Hf<sub>2</sub>S<sub>6</sub>Ti (space group P-3m1), neutral sulfur vacancy (site 2 of 3), 36-atom cell; PBE+D3(BJ); total spin moment per cell: 1.973 Bohr magnetons; largest local spin magnetic moment μ<sub>spin</sub>: 0.505 Bohr magnetons
Al<sub>2</sub>GaN<sub>3</sub> (space group P3m1), neutral aluminum vacancy (site 2 of 4), 48-atom cell; DFT (PBE); total spin moment per cell: 2.999 Bohr magnetons; largest local spin magnetic moment μ<sub>spin</sub>: 0.452 Bohr magnetons
WMoO6 (space group P4cc), V substituting for W, 1 in 4; DFT (PBEsol) (remark: doubtful: the moment doesn't fit the electron count, so bands are partly filled on this k-mesh); total spin moment per cell: 0.633 Bohr magnetons; largest local spin magnetic moment μ<sub>spin</sub>: 0.091 Bohr magnetons
LaO<sub>7</sub>ScSi<sub>2</sub> (space group C2), nitrogen replacing oxygen (site 3 of 4), 14.3% N; DFT (PBE); total spin moment per cell: 1 Bohr magnetons; largest local spin magnetic moment μ<sub>spin</sub>: 0.533 Bohr magnetons
ordered Ge<sub>0.25</sub>Si<sub>0.75</sub> (space group Pmn2<sub>1</sub>), neutral germanium vacancy, under +1.5% of biaxial strain in the (001) plane, 32-atom cell; DFT (PBEsol) (remark: doubtful: the moment doesn't fit the electron count, so bands are partly filled on this k-mesh); total spin moment per cell: 0.516 Bohr magnetons; largest local spin magnetic moment μ<sub>spin</sub>: 0.053 Bohr magnetons
AlAsGaP (space group R3m), neutral arsenic vacancy, 28-atom cell; DFT (r2SCAN); total spin moment per cell: 0.997 Bohr magnetons; largest local spin magnetic moment μ<sub>spin</sub>: 0.225 Bohr magnetons
ordered Ga<sub>0.25</sub>Al<sub>0.75</sub>N (space group P3m1), carbon replacing nitrogen (site 4 of 4), under +3% of biaxial strain in the (0001) plane, 25% C; DFT (PBE) (remark: doubtful); total spin moment per cell: 0.221 Bohr magnetons; largest local spin magnetic moment μ<sub>spin</sub>: 0.100 Bohr magnetons
half-Heusler ScNiSb (space group F-43m), neutral Ni-on-Sb antisite, 24-atom cell; DFT (PBEsol) (remark: doubtful); total spin moment per cell: 0.926 Bohr magnetons; largest local spin magnetic moment μ<sub>spin</sub>: 0.470 Bohr magnetons
KFeSe2 (space group C2/c), Mg substituting for Fe, 1 in 8; DFT (PBEsol); total spin moment per cell: 4.084 Bohr magnetons; largest local spin magnetic moment μ<sub>spin</sub>: 2.872 Bohr magnetons
ordered CdS<sub>0.8</sub>Se<sub>0.2</sub> (space group Cm), manganese replacing cadmium (site 3 of 5), 1 in 15; DFT (r2SCAN); total spin moment per cell: 5 Bohr magnetons; largest local spin magnetic moment μ<sub>spin</sub>: 4.329 Bohr magnetons
BaO<sub>6</sub>PbTi<sub>2</sub> (space group Imm2), iron replacing titanium, 25% Fe; PBE+U; total spin moment per cell: 4 Bohr magnetons; largest local spin magnetic moment μ<sub>spin</sub>: 3.368 Bohr magnetons
ordered Si<sub>0.5</sub>Ge<sub>2.5</sub>N<sub>4</sub> (space group Pm), neutral germanium vacancy (site 1 of 5), 28-atom cell; DFT (r2SCAN); total spin moment per cell: 4 Bohr magnetons; largest local spin magnetic moment μ<sub>spin</sub>: 0.398 Bohr magnetons